| crystal | system | theory | remark | result |
|---|---|---|---|---|
| clean Pd(111) | N atom (in NH2; bonded to 2 H, and to 2 Pd of the surface; one of 2 alike) of the adsorbed product of the step N2H4 → NH2* + NH2* (N2H4 dissociates at its N-N bond), at a coverage of 0.95/nm² | RPBE ΔSCF on r2SCAN+rVV10 geometries | not checked against measurements; the product may have lower forms | work-function-corrected N 1s BE shift (adsorbate-free surface Φ added) relative to N bonded to 2 H and N in gas-phase N2H4 -3.01 eV |
| bare Pnma-NiSi(010) (shortest cell edge along b) | N atom (bonded to 3 C, and to Si of the surface) of intact adsorbed NMe3, at a coverage of 0.89/nm² | r2SCAN ΔSCF on r2SCAN+rVV10 geometries | not checked against measurements; the thin slab distorts; the surface is metastable, as it has a lower form | core-level N 1s binding-energy shift (relative to N bonded to 3 C in gaseous NMe3, after adding the adsorbate-free surface's work function) 1.09 eV; initial-state part of the N 1s shift (relative to N bonded to 3 C in gaseous NMe3, after adding the adsorbate-free surface's work function) 3.74 eV; final-state (screening) part of the N 1s shift (relative to N bonded to 3 C in gaseous NMe3, after adding the adsorbate-free surface's work function) -2.65 eV |
| clean (-111)-oriented monoclinic HfO2 surface | N atom (in C4H12HfN2; bonded to 2 C and Hf, and to Hf of the surface) of the adsorbed product of the step Hf(NMe2)3* → Hf(NMe2)2* + NMe2* (earlier: Hf(NMe2)4 dissociates at its bond to NMe2), at a coverage of 0.76/nm² | r2SCAN ΔSCF on r2SCAN+rVV10 geometries | not checked against measurements; the product may have lower forms | N 1s binding energy shift relative to N bonded to 2 C and one Hf in gas-phase TDMAH 0.26 eV; N 1s binding-energy shift excluding final-state relaxation (reference: N bonded to 2 C and Hf in the gas-phase Hf(NMe2)4 precursor) 1.34 eV; final-state contribution to the N 1s binding energy shift relative to N bonded to 2 C and Hf in gas-phase Hf(NMe2)4 -1.08 eV |
| Si3N4 on polar-face GaN | N atom (bonded to 4 Si at 1.82 to 2.02 Å; 4.6 Å from the defect's centre; 5.5 Å into the amorphous Si3N4 from the interface at the N face (000-1) of GaN) at an N vacancy (charge +3; 5.1 Å into the amorphous Si3N4 from the interface at the Ga face (0001) of GaN) in a stack | r2SCAN ΔSCF on HSE06 geometries | atoms' shifts narrowly missed their lab check; one small model of the interface; includes a wider rearrangement of the stack; a lower structure may be missing; includes this model's interface dipole | N 1s binding energy shift referenced to the average in the interior of defect-free GaN 2.08 eV |